Simulation summary

- tetragonal Al3Co3WTi [P-4m2], hafnium dopant on a tungsten site (HfW), on 1 of 4 sublattice sites: GGA-PBEsol substitution energy -0.99 eV
- orthorhombic GaPd4Y2Ge3 [C222]: r²SCAN lattice constant a 5.949 Å, lattice constant b 5.955 Å, lattice constant c 10.29 Å
- InPd8, (110) film, around 12 Å thick, {100} surface in the parent cubic setting: HSE calculated band gap 0.00 eV
- Zn3S2Se [P63mc], Ga substituting for Zn (next to 3 S and 1 Se), 1 in 24: PET-OMAD-S (machine-learned potential) substitution energy 0.85 eV
- monoclinic Ga2Ag7Au2(110) surface [C2/m], film thickness 9.3 Å: HSE density of states within about 0.2 eV of the Fermi level 0.281 states/eV per atom
- trigonal PtHfS2Se2 [P-3m1], bromine dopant on a selenium site (BrSe), on 1 of 8 sublattice sites: r2SCAN+rVV10 largest spin moment on one atom 0.100 μB
- monoclinic Hg3PbSn2Ca3O6Cl6 [Cm]: r²SCAN volume 20.5 Å³/atom
- orthorhombic FeHfP(100) surface [Pnma], film thickness 6.2 Å: PBEsol+DMFT largest lasting moment of a d shell in the paramagnet 0.280 μB, largest instantaneous moment of a d shell 1.731 μB
- tetragonal Bi2InTi5(100) surface [I4/mcm], film thickness 10.6 Å: GGA-PBEsol surface energy 1.48 J/m2
- Hf2Nb3TiC6 [C2/m], (100) surface, 9.5 Å film: r²SCAN (remark: doubtful) density of states within about 0.2 eV of the Fermi level 0.426 states/eV per atom
- triclinic MnLiPO5 [P-1], neutral manganese-site vacancy (VMn) (site 2 of 2), 32-atom cell, chemical potentials of the pure elements: MS2 (remark: doubtful: it includes the strain energy of another functional's geometry) formation energy 11.25 eV
- HgS [Cmc21]: Stillinger-Weber (force field) bulk modulus 69 GPa; vs experiment: HgS (phase not stated): bulk modulus 68.6 GPa
- tetragonal In3Ti(100) surface [I4/mmm], film thickness 6.2 Å: r²SCAN work function 4.26 eV
- monoclinic In3Sc2Y3N8 [C2/m], neutral yttrium-site vacancy (VY) (site 1 of 2), 32-atom host supercell: GGA-PBEsol (remark: doubtful: the moment doesn't fit the electron count, so bands are partly filled on this k-mesh) net spin moment of the cell 0.788 μB, largest spin moment on one atom 0.275 μB
- rhombohedral GaS [R-3m], tantalum dopant on a gallium site (TaGa), on 1 of 14 sublattice sites: r2SCAN+D3(BJ) net spin moment of the cell 2 μB, largest spin moment on one atom 0.976 μB
- Sc2SbBi [Pbcm]: optPBE-vdW density of states within about 0.4 eV of the Fermi level 0.296 states/eV per atom
- hexagonal Ga4Pt6Sr [P-6m2]: vdW-DF-cx density of states within about 0.4 eV of the Fermi level 0.363 states/eV per atom
- hexagonal VScB4(11-20) surface [P6/mmm], film thickness 9.1 Å: PET-OMAD-S (machine-learned potential) surface energy 3.27 J/m2
- PdCu4 [C2/m]: PET-OMat-S (machine-learned potential) (remark: without LO-TO splitting) highest zone-center phonon frequency 218 cm-1
- Nb3MoRu2 [P4/mmm], (110) surface, 4.5 Å film: r²SCAN (remark: doubtful) density of states within about 0.2 eV of the Fermi level 0.885 states/eV per atom
- orthorhombic CuPd6Fe2(001) surface [Fmmm], film thickness 11.6 Å: PBEsol+DMFT largest lasting moment of a d shell in the paramagnet 3.037 μB, largest instantaneous moment of a d shell 3.125 μB
- orthorhombic Al6CuNi4Rh [Amm2], neutral interstitial hydrogen atom (H_{i}), 24-atom cell, chemical potentials of the pure elements: HSE (remark: doubtful: it includes the strain energy of another functional's geometry) formation energy 0.81 eV
- orthorhombic AlAu4Pd(010) surface [Amm2], film thickness 6.0 Å: HISS+SOC calculated band gap 0.00 eV
- tetragonal RuTaBaAs2 [I-4m2], tin dopant on an arsenic site (SnAs), on 1 of 10 sublattice sites: r²SCAN density of states within about 0.4 eV of the Fermi level 0.467 states/eV per atom
- hexagonal Nb2YB6(10-10) surface [P6/mmm], film thickness 18.8 Å: r²SCAN work function 5.04 eV
- monoclinic Ni2Pt6Nb [C2/m]: MACE-MPA-0 (machine-learned potential) volume 14.9 Å³/atom
- monoclinic FeCa2N2(001) surface [C2/m], film thickness 22.5 Å: HSE (remark: not the ground state; doubtful) electron affinity 1.31 eV
- rhombohedral AlP3(0001) surface [R-3m], film thickness 9.1 Å: LDA (remark: doubtful: it includes the strain energy of another functional's geometry) surface energy 0.58 J/m2
- CrNi4 [I4/m], (110) surface, 7.8 Å film: optB88-vdW density of states within about 0.2 eV of the Fermi level 1.564 states/eV per atom
- tetragonal ZnCu2Au(100) surface [I-4m2], film thickness 3.8 Å: r²SCAN density of states within about 0.2 eV of the Fermi level 0.333 states/eV per atom
- tetragonal AgBGeO4(100) surface [I-4], film thickness 9.7 Å: optB86b-vdW (remark: doubtful: it includes the strain energy of another functional's geometry) surface energy 1.39 J/m2
- monoclinic BiSn5Se6(010) surface [C2/m], film thickness 18.6 Å: PET-OMat-S (machine-learned potential) surface energy 0.22 J/m2